We ran LAK on r²SCAN geometries on an O atom (bonded to 1 In and 2 Ga; 2.88 Å from the defect) at an O vacancy holding one H (charge +1; as H on metal; the missing O was bonded to 1 Ga and 3 Zn; nearest metals Zn at 1.8 Å, Zn at 2.0 Å, Zn at 2.3 Å, Ga at 2.9 Å and Zn at 3.4 Å) in amorphous In-Ga-Zn-O (In:Ga:Zn = 2:1:3) (remark: such values missed their lab check; a learned potential made the glass) and found that its nuclear quadrupole coupling constant C_Q of ¹⁷O is 5.13 MHz.
We ran DFT-r2SCAN on an O atom (neighbours Ga at 1.97 Å (which has 4 O), Zn at 2.00 Å (5 O), Ga at 2.04 Å (5 O), In at 2.16 Å (6 O); H at 2.25 Å; 2.25 Å from the defect) at interstitial H (charge -1; as H on metal; nearest metals Ga at 1.6 Å, Ga at 1.8 Å, Zn at 2.8 Å, Ga at 3.1 Å and In at 3.2 Å) in amorphous In-Ga-Zn-O (In:Ga:Zn = 1:4:1) (remark: such values missed their lab check; a learned potential made the glass; usually not the lowest form at this charge) and found that its nuclear quadrupole coupling constant C_Q of ¹⁷O is 3.13 MHz and its quadrupolar asymmetry parameter ηQ is 0.35.
When an O atom (bonded to 1 In and 2 Zn at 1.93 to 2.06 Å) in amorphous In-Ga-Zn-O (In:Ga:Zn = 3:2:1) (quenched, defect-free, sample ID 4) is calculated with HSE06 on r²SCAN geometries (remark: such values missed their lab check; a learned potential made the glass), the nuclear quadrupole coupling constant C_Q of ¹⁷O is 3.82 MHz.
When an O atom (bonded to 3 Ga; 2.49 Å from the defect) at an O vacancy holding two H (charge 0; as two H on metals; the missing O was bonded to 3 Ga; nearest metals Ga at 1.7 Å, Ga at 1.9 Å, Ga at 2.0 Å, Ga at 3.2 Å and Zn at 3.2 Å) in amorphous gallium-zinc oxide (5:1 Ga:Zn) is calculated with DFT-r2SCAN (remark: such values missed their lab check; a learned potential made the glass; includes a lasting rearrangement of the glass), the nuclear quadrupole coupling constant C_Q of ¹⁷O is 5.51 MHz and the quadrupolar asymmetry parameter ηQ is 0.53.
When an O atom (bonded to 2 In and 2 Zn; 2.72 Å from the defect) at interstitial H (charge +1; as a hydroxyl; nearest metals Zn at 2.5 Å, In at 2.6 Å, Zn at 2.6 Å, Zn at 2.6 Å and In at 3.0 Å) in amorphous indium-zinc oxide (1:2 In:Zn) is calculated with DFT-r2SCAN (remark: such values missed their lab check; a learned potential made the glass; includes a lasting rearrangement of the glass), the nuclear quadrupole coupling constant C_Q of ¹⁷O is -1.87 MHz and the quadrupolar asymmetry parameter ηQ is 0.46.
When an O atom (bonded to 1 In and 2 Ga at 1.87 to 2.11 Å) in amorphous In-Ga-Zn-O (In:Ga:Zn = 1:1:2) (quenched, defect-free, sample ID 7) is calculated with DFT-r2SCAN (remark: such values missed their lab check; a learned potential made the glass), the nuclear quadrupole coupling constant C_Q of ¹⁷O is 6.38 MHz and the quadrupolar asymmetry parameter ηQ is 0.04.
We ran HSE06 on r²SCAN geometries on an O atom (bonded to 2 In and 1 Ga; 2.77 Å from the defect) at an O vacancy holding one H (charge -1; as H on metal; the missing O was bonded to 2 In and 1 Ga; nearest metals In at 1.6 Å, In at 2.1 Å, Ga at 2.4 Å, Zn at 3.6 Å and In at 3.9 Å) in amorphous In-Ga-Zn-O (In:Ga:Zn = 10:1:1) (remark: such values missed their lab check; a learned potential made the glass; it may ionize in a larger cell; metals trap two of the electrons, and in HSE06 such forms are almost never as stable as charge +1) and found that its nuclear quadrupole coupling constant C_Q of ¹⁷O is -2.79 MHz.
When an O atom (bonded to 1 Ga and 2 Zn; 2.86 Å from the defect) at an O vacancy holding one H (charge -1; as H on metal; the missing O was bonded to 1 In and 2 Ga; nearest metals Ga at 1.9 Å, Ga at 1.9 Å, Zn at 3.0 Å, Ga at 3.1 Å and Ga at 3.2 Å) in amorphous In-Ga-Zn-O (In:Ga:Zn = 1:2:1) is calculated with HSE06 on r²SCAN geometries (remark: such values missed their lab check; a learned potential made the glass; it may ionize in a larger cell; metals trap two of the electrons, and in HSE06 such forms are almost never as stable as charge +1; includes a lasting rearrangement of the glass), the nuclear quadrupole coupling constant C_Q of ¹⁷O is 5.78 MHz.
When an O atom (neighbours Ga at 1.91 Å (which has 4 O), In at 2.15 Å (4 O), In at 2.23 Å (6 O), In at 2.30 Å (5 O); 2.61 Å from the defect) at an O vacancy with one H 2.6 Å away (charge -1; as H on metal; the missing O was bonded to 3 In and 1 Ga; the metals nearest to the vacant site are In at 1.7 Å, Ga at 2.2 Å, In at 2.2 Å, Ga at 2.5 Å and Ga at 3.5 Å) in amorphous indium-gallium oxide (2:1 In:Ga) is calculated with DFT-r2SCAN (remark: such values missed their lab check; a learned potential made the glass; metals trap two of the electrons, and in HSE06 such forms are almost never as stable as charge +1; the sign means little, as η is near 1), the nuclear quadrupole coupling constant C_Q of ¹⁷O is 1.75 MHz and the quadrupolar asymmetry parameter ηQ is 0.98.
We ran LAK on r²SCAN geometries on an O atom (bonded to 3 In; 2.87 Å from the defect) at an O vacancy (charge +2; the missing O was bonded to 4 In; nearest metals In at 2.4 Å, In at 2.5 Å, In at 2.5 Å, In at 2.7 Å and Zn at 3.5 Å) in amorphous indium-zinc oxide (2:1 In:Zn) (remark: such values missed their lab check; a learned potential made the glass) and found that its nuclear quadrupole coupling constant C_Q of ¹⁷O is 4.94 MHz.
We ran DFT-r2SCAN on an O atom (bonded to 2 In and 1 Zn; 3.16 Å from the defect) at an O vacancy holding one H (charge -1; as H on metal; the missing O was bonded to 3 In and 1 Zn; nearest metals Zn at 2.1 Å, In at 2.3 Å, In at 2.5 Å, In at 2.5 Å and In at 2.8 Å) in low-density amorphous InGaZnO4 (5.53 g/cm³) (remark: such values missed their lab check; a learned potential made the glass; it may ionize in a larger cell; metals trap two of the electrons, and in HSE06 such forms are almost never as stable as charge +1) and found that its nuclear quadrupole coupling constant C_Q of ¹⁷O is 5.16 MHz and its quadrupolar asymmetry parameter ηQ is 0.63.
We ran LAK on r²SCAN geometries on an O atom (bonded to 2 In and 2 Zn; 2.96 Å from the defect) at an O vacancy holding one H (charge +1; as H on metal; the missing O was bonded to 1 Ga and 3 Zn; nearest metals Zn at 2.0 Å, Zn at 2.2 Å, Ga at 2.3 Å, Zn at 2.7 Å and Zn at 3.3 Å) in amorphous In-Ga-Zn-O (In:Ga:Zn = 2:1:2) (remark: such values missed their lab check; a learned potential made the glass) and found that its nuclear quadrupole coupling constant C_Q of ¹⁷O is 3.52 MHz.